DFT results

[HSE06 on r2SCAN geometries] (100)-oriented Si0.5Ge0.5 (2×1 reconstruction, starting termination of one H per dimer atom, subsequent HCl uptake of 2.4 nm⁻²), recoil ejection of SiCl3 from the surface, whole SiCl3 group kicked along the outward surface normal, 1 Si–Ge bond to the surface, group's Si atom 1.08 Å below the topmost atom, 1.22 nm² cell, 0 K (remark: not checked against measurements): frozen-atom removal energy (to take neutral SiCl3 far away with every atom frozen) = 2.69 eV
[RPBE on r2SCAN geometries] initially clean asymmetric-dimer Si(100)-p(2×2) with HF added to a coverage of 3.4 × 10¹⁴ cm⁻², recoil ejection of SiF from the surface, SiF recoiling as a unit along the outward normal, bound to the surface by 3 Si–Si bonds, its Si initially 1.51 Å below the uppermost atom, 1.18 nm² supercell at 0 K (remark: the same calculation in r2SCAN missed its lab check on differences between elements' cohesive energies): frozen-atom removal energy (to take neutral SiF far away with every atom frozen) = 5.68 eV